At the HSE06 hybrid DFT level, a Ti_Zr center (site 1 of 2) in TaZr₄Hf₃N₈ (space group R3̄m) (1 out of 8) shows a substitution energy of 0.5 eV. At the r2SCAN+rVV10 level, the (100) surface of Ga₂BN₃ (space group Imm2) (7.4 Å slab) shows an ionization energy of 5.6 eV. At the DFT-LDA level, the (001) surface of CoHf₂N₂ (space group I4/mmm) (5.8 Å slab) shows a calculated band gap of 0.0 eV. At the N12 level, a Cd_Zn center in Zn₂AgMg₅ (space group I4/mcm) (Cd doping level: 25%) shows a density of states within about 0.4 eV of the Fermi level of 0.327 states/eV per atom. According to HSE06 hybrid DFT, UK₂O₄ (space group I4/mmm) has a calculated smallest direct gap of 4.139 eV. According to r2SCAN+rVV10, MnC₂O₆ (space group R3̄) has a lattice constant a of 4.541 Å, a lattice constant c of 15.03 Å, a density of 3.247 g/cm³, a mean distance to the nearest neighbour of 1.349 Å and a mean spacing of the layers of 5.011 Å. According to DFT-LDA, a neutral V_Ag center (site 2 of 2) in AgH₂SO₅ (space group P1̄) (36-atom simulation cell, with respect to the elemental phases) (remark: doubtful: it includes the strain energy of another functional's geometry) has a formation energy of 1.9 eV. According to SevenNet-0 (machine-learned potential), a neutral Fᵢ center in Ba₂KO₆I (space group R3̄) (30-atom simulation cell, with respect to the elemental phases) (remark: doubtful) has a formation energy of -0.7 eV.